r2SCAN predicts that YPaO4 in R-3m has a calculated density of 8.02 g/cm3 and a crystal binding energy relative to isolated atoms of 7.58 eV atom⁻¹.
r2SCAN gives Hf1 Lu2 O4 S5 Zn4 in C222, no. 21 a calculated density of 6.01 g/cm3, an energy above the convex hull of competing phases of 66 meV/atom and a crystal binding energy relative to isolated atoms of 5.14 eV atom⁻¹.
r²SCAN+U gives NaMn5Al4Si5O20(AsO4) in I-4c2 a calculated density of 4.19 g/cm3.
r2SCAN gives C2 Nb2 Zr1 in C2/m, no. 12 a calculated density of 7.17 g/cm3, an energy above the convex hull of competing phases of 56 meV/atom, a crystal binding energy relative to isolated atoms of 7.46 eV atom⁻¹ and an electronic DOS g(E_F) of 0.48 per eV per atom.
r²SCAN+rVV10 gives Al3 Br2 Li5 Se6 in I4̄3m, no. 217 a calculated density of 3.37 g/cm3, an energy above the convex hull of competing phases of 10 meV/atom and a crystal binding energy relative to isolated atoms of 3.77 eV atom⁻¹.
r2SCAN gives MoFe6Sn4 in I4/mmm a calculated density of 7.77 g/cm3, an energy above the convex hull of competing phases of 211 meV/atom, a crystal binding energy relative to isolated atoms of 4.03 eV atom⁻¹ and an electronic DOS g(E_F) of 0.47 per eV per atom.
r²SCAN+rVV10 predicts that ordered Ga₀.₂Al₀.₈N in P2₁, no. 4 has a calculated density of 3.90 g/cm3, an energy above the convex hull of competing phases of 2 meV/atom and a crystal binding energy relative to isolated atoms of 5.68 eV atom⁻¹.
r2SCAN predicts that Ru2 Si2 Th1 in Fddd, no. 70 has a calculated density of 8.92 g/cm3, a crystal binding energy relative to isolated atoms of 6.44 eV atom⁻¹ and an electronic DOS g(E_F) of 0.562 per eV per atom.
r2SCAN gives Mn1 Sb1 Ti1 in P4/nmm, no. 129 a calculated density of 6.41 g/cm3, an energy above the convex hull of competing phases of 25 meV/atom, a crystal binding energy relative to isolated atoms of 3.86 eV atom⁻¹ and an electronic DOS g(E_F) of 0.62 per eV per atom.
r2SCAN gives Cu2 In3 Sn1 in Fmm2, no. 42 a calculated density of 8.29 g/cm3, an energy above the convex hull of competing phases of 69 meV/atom, a crystal binding energy relative to isolated atoms of 3.03 eV atom⁻¹ and an electronic DOS g(E_F) of 0.29 per eV per atom.
r²SCAN+rVV10 predicts that β-GaS in P63/mmc has a calculated density of 3.91 g/cm3, an energy above the convex hull of competing phases of -92 meV/atom and a crystal binding energy relative to isolated atoms of 3.83 eV atom⁻¹. When it is measured, the density is 3.86 g/cm³ (298 K).
r2SCAN gives Ba10 Cu2 Nb15 O50 Rb3 in P2/m, no. 10 a calculated density of 5.46 g/cm3, an energy above the convex hull of competing phases of 39 meV/atom and a crystal binding energy relative to isolated atoms of 6.31 eV atom⁻¹.
r2SCAN gives Al11 Pd8 in P3m1, no. 156 a calculated density of 6.06 g/cm3, an energy above the convex hull of competing phases of 117 meV/atom, a crystal binding energy relative to isolated atoms of 4.52 eV atom⁻¹ and an electronic DOS g(E_F) of 0.27 per eV per atom.
r²SCAN+rVV10 gives Bi3 Mg3 Th2 in P6₃/mcm, no. 193 a calculated density of 8.26 g/cm3, a crystal binding energy relative to isolated atoms of 3.52 eV atom⁻¹ and an electronic DOS g(E_F) of 0.737 per eV per atom.
r2SCAN gives Ca2 Ge4 Ti3 in P2₁/c, no. 14 a calculated density of 4.96 g/cm3, a crystal binding energy relative to isolated atoms of 4.43 eV atom⁻¹ and an electronic DOS g(E_F) of 0.444 per eV per atom.
r2SCAN gives Sc3SiB5 in Imma a calculated density of 3.65 g/cm3, a crystal binding energy relative to isolated atoms of 6.09 eV atom⁻¹ and an electronic DOS g(E_F) of 0.284 per eV per atom.